According to r²SCAN, rhombohedral Na₄AgI₅ in R3̄m, no. 166 has a heat of formation of -1.35 eV atom⁻¹.
According to r²SCAN+D3(BJ), trigonal Mg₂ScAs₂ in P3̄m1, no. 164 (-3% biaxial strain in the (10-10) plane, other dimensions held) has a calculated band-gap energy of 0.00 eV.
At the BEEF-vdW level, orthorhombic Ni₂CuAgIn₂ in Amm2, no. 38 shows a D(E) averaged from about 0.2 eV below to about 0.2 eV above E_F of 0.473 states/eV per atom.
At the PET-OMat-S (machine-learned potential) level, monoclinic TiTa₂Se₄ in C2/m, no. 12 shows a heat of formation of -0.87 eV atom⁻¹.
According to PBEsol, ZnAl3AsSe4 in P1 has a directionally averaged hole effective mass (harmonic mean) of 0.380 m_e.
At the PET-MAD-S 1.6 (machine-learned potential) level, ScSnBr5 in Immm (remark: without LO-TO splitting) shows a highest phonon wavenumber at q = 0 (without LO–TO splitting) of 218 1/cm.
At the PBEsol level, rhombohedral LuBiC₃N₆ in R3, no. 146 shows a directionally averaged hole effective mass (harmonic mean) of 1.524 m_e.
At the PET-OMAD-S (machine-learned potential) level, orthorhombic Ti₆InSn in Pmm2, no. 25 shows a V/N of 17.4 Å^3/atom.
At the LDA level, BaAg2C2O6 in P-3 (on the lattice of PbAg2C2O6) shows a m_e* of 0.75 m_e.
According to PBEsol, orthorhombic PtNi in Pmmn, no. 59 (+1% uniaxial strain along [001]) has a magnetic moment of 0.53 Bohr magnetons per atom. In experiments on unstrained PtNi (disordered, Fm-3m), the saturation moment per atom is 0.25 μB (disordered, vibrating sample magnetometer).
At the MACE-MPA-0 (machine-learned potential) level, trigonal Ta₂VS₆ in P3̄1m, no. 162 (remark: doubtful: it includes the strain energy of another functional's geometry) shows a heat of formation of -0.98 eV atom⁻¹.
At the r²SCAN level, rhombohedral Al₂PAs in R3̄m, no. 166 shows a V/N of 22.4 Å^3/atom.